At the r²SCAN+rVV10 level, Na3PoS2 in Ibam shows a volume of 25 Å³ per atom.

At the r2SCAN level, SrMgNiZn2 in Imm2 shows an absorption of a small sphere in water (400 to 700 nm) of 22 μm²/μm³ and an absorption of a small sphere in water (700 to 1350 nm) of 4.3 μm²/μm³.

According to r2SCAN, ZrPdAu in I4mm has a mean Bader basin volume (Zr) of 13.0 Å³, a mean Bader basin volume (Pd) of 19.1 Å³ and a mean Bader basin volume (Au) of 21.6 Å³.

According to r2SCAN, Ge4IrPd3 in Pm has a colour CIELAB (L*) of 77, a colour CIELAB (a*) of -1, a colour CIELAB (b*) of 1 and a colour CIELAB (C*) of 1.

At the r2SCAN level, Zr2Pt2Ga in C2/c shows a permittivity at 633 nm (ε1) of -3.1 and a permittivity at 633 nm (ε2) of 20.

At the r2SCAN level, Dy3Li4S8Sm in R-3m shows a mean electron effective mass of 0.51 electron masses.

At the r²SCAN+rVV10 level, InSeY2 in Cmcm (remark: metallic, and in good metals electrons carry most of the heat) shows an electronic thermal conductivity by Wiedemann Franz at 300 K (PBEsol) of 16 W/(m K), a bulk over shear modulus of 1.86, a longitudinal sound speed of 4.58 km/s, a transverse sound speed of 2.56 km/s, a mean sound speed of 2.85 km/s, a Debye temperature of 288 K and a minimum lattice thermal conductivity of 0.62 W/(m K).

According to r2SCAN, As2O6Tl in P-31m has a bulk modulus of 99 GPa.

At the r2SCAN level, Mg4AuIn2 in I4/mmm shows a plasma frequency of 6.76 eV, a rms Fermi velocity of 11.4 ×10⁵ m/s, a resistivity times mean free path of 13.0 ×10⁻¹⁶ Ω m², a lowest plasma frequency of 5.36 eV, a highest plasma frequency of 7.35 eV and a resistivity times mean free path along best axis of 11.1 ×10⁻¹⁶ Ω m².

At the r2SCAN level, Ga4Ti2Tm in I4/mmm shows a largest spin moment within a sphere without 4f moments of 0.73 μB.

At the r2SCAN level, Ru3Ta in Pnma shows a resistivity times mean free path along worst axis of 16.9 ×10⁻¹⁶ Ω m².

At the r2SCAN level, Bi2RhTi8 in C2/m shows a largest spin moment within a sphere of 0.74 μB.

According to r²SCAN shifted to the HSE06 gap, Gd2(CN2)NBr in Cmmm has a refractive index at long wavelengths of 2.24, an electronic permittivity of 5.02, a refractive index at 589 nm of 2.33, a birefringence at long wavelengths of 0.135, a birefringence at 589 nm of 0.146 and a Abbe number of 19.

At the r2SCAN level, O3PdRh in Cmmm shows a permittivity at 633 nm (ε1) of 11 and a permittivity at 633 nm (ε2) of 8.0.

At the r²SCAN+rVV10 level, As2HO6P in P21/c shows an energy above hull of 49 meV/atom, a cohesive energy of 4.50 eV/atom and a density of 3.44 g/cm³.

At the r2SCAN level, Hf3Ti2Zn3 in Immm shows a net magnetic moment of 0.2 μB per atom.

At the r2SCAN level, RhRuScY in P4mm shows a field gradient Vzz (Ru) of 2.41 ×10²¹ V/m², a field gradient's asymmetry (Ru) of 0.00, a quadrupole coupling size (Ru) of 26.8 MHz, a highest NQR line (Ru) of 8.03 MHz, a field gradient Vzz (Rh) of -1.52 ×10²¹ V/m² and a field gradient's asymmetry (Rh) of 0.00.

At the HSE06 level, NbO5W in C2/c shows a calculated least direct gap of 1.06 eV.

According to r2SCAN, Ca8Al in I4/mmm has a width of hyperbolic range of 0.00 eV and a mean interband ε2 from 800 to 2500 nm of 35.

According to HSE06, B2Eu3S6 in C2/c has a calculated least direct gap of 1.75 eV.

At the r2SCAN level, Ca2Na3NbS6 in C2/m shows an electron mass (at 3° from a) of 1.1 m_e, an electron mass (along b) of 1.3 m_e and an electron mass (at 3° from the normal to the ab plane) of 1.7 m_e.

At the r2SCAN level, Cr3Mg2S8Y in R-3m shows a bulk over shear modulus of 2.49, a longitudinal sound speed of 6.08 km/s, a transverse sound speed of 3.11 km/s, a mean sound speed of 3.49 km/s, a Debye temperature of 381 K and a minimum lattice thermal conductivity of 0.92 W/(m K).

At the r2SCAN level, Mg2Ag5Al5 in Pmmm shows a nearest neighbours (Al–Al) of 2.63 Å, a nearest neighbours (Ag–Al) of 2.64 Å and a nearest neighbours (Mg–Ag) of 2.93 Å.

At the r2SCAN level, Ti in R-3m shows a width of hyperbolic range of 0.00 eV and a mean interband ε2 from 800 to 2500 nm of 41.

According to r2SCAN, CoIn2Sn in Cmcm has a magnetisation of 0.078 T and a spin polarisation at Fermi level of 5 %.

According to r2SCAN, Ca5(AsO4)3F in P-1 has an elastic constant (C44) of 36.7 GPa, an elastic constant (C55) of 37.2 GPa, an elastic constant (C66) of 34.3 GPa, an elastic constant (C14) of -1.0 GPa, an elastic constant (C15) of 0.6 GPa and an elastic constant (C16) of 4.2 GPa.

According to r2SCAN, Ni9Sn2Zr in P4/mmm has an electrons per atom (filled shells, Zr 4d) of 3.3, a band centre from the Fermi level (filled shells, Zr 4d) of -3.03 eV, an electrons per atom (filled shells, Ni 3d) of 8.9, a band centre from the Fermi level (filled shells, Ni 3d) of -1.82 eV, an electrons per atom (filled shells, Sn 5s) of 1.5 and a band centre from the Fermi level (filled shells, Sn 5s) of -8.60 eV.

According to r2SCAN, Ca2PdZn2 in C2/c has a mean Bader basin volume (Ca) of 15.3 Å³, a mean Bader basin volume (Pd) of 31.8 Å³ and a mean Bader basin volume (Zn) of 23.8 Å³.

According to r2SCAN, Cu2HfS3 in P21/m has a cohesive energy with spin-orbit coupling of 4.79 eV/atom.

At the r2SCAN level, Ca2IrRuSn4 in Amm2 shows a shear modulus of 40.0 GPa, a Young's modulus of 103 GPa, a Poisson ratio of 0.29, a density of 7.90 g/cm³, a hydrostatic bulk modulus of 79.7 GPa and a universal anisotropy index of 0.95.

At the r²SCAN+U level, Ni3TiSn2(PO4)6 in R3 shows a net magnetic moment of 0.1 μB per atom.

At the r2SCAN level, Ca2Rh2Sb in C2/c shows an elastic constant (C11) of 136 GPa, an elastic constant (C12) of 54.3 GPa, an elastic constant (C13) of 70.1 GPa, an elastic constant (C22) of 104 GPa, an elastic constant (C23) of 54.1 GPa and an elastic constant (C33) of 132 GPa.